Calculated properties

Task: estimate the DFT (PBEsol) result for an AlCo(11-20) slab (No. 166) (film thickness 9.4 Å).
Answer: average DOS within approximately ±0.2 eV of the Fermi level 1.004 states/eV per atom, spin polarisation of the electronic states near the Fermi level -39.64 % and maximum site-projected spin moment 1.054 μB

Q: What does PW91 give for a (001) film of Nb (thickness of about 10 Å, with substitution of the outermost Nb by Ti)?
A: The average DOS within approximately ±0.2 eV of the Fermi level is 1.272 states/eV per atom.

Q: What does AM05 give for a theta-CuAl2(100) slab (film thickness 11.9 Å)?
A: The average DOS within approximately ±0.2 eV of the Fermi level is 0.397 states/eV per atom.

Q: What does DFT (LDA) give for a Fe2As(001) slab (No. 129) (film thickness 11.5 Å)?
A: The average DOS within approximately ±0.2 eV of the Fermi level is 0.842 states/eV per atom, the spin polarisation of the electronic states near the Fermi level is -51.10 % and the maximum site-projected spin moment is 2.341 μB.

Task: estimate the DFT (PBEsol) result for a (001) film of Al3Ru2 (thickness of about 7 Å, with substitution of the outermost Al by Ge) (remark: doubtful).
Answer: average DOS within approximately ±0.2 eV of the Fermi level 0.560 states/eV per atom

Task: estimate the DFT (PBE) result for an In3Ni2(0001) slab (No. 164) (film thickness 10.7 Å).
Answer: average DOS within approximately ±0.2 eV of the Fermi level 0.530 states/eV per atom

Q: What does DFT (LDA) give for the (110) surface of Cd2SSe (P4/mmm) (10.9 Å film) (remark: doubtful)?
A: The average DOS within approximately ±0.2 eV of the Fermi level is 0.121 states/eV per atom.

Q: What does DFT (LDA) give for an Al2AgCo(110) slab (No. 123) (film thickness 8.1 Å)?
A: The average DOS within approximately ±0.2 eV of the Fermi level is 0.493 states/eV per atom and the maximum site-projected spin moment is 0.001 μB.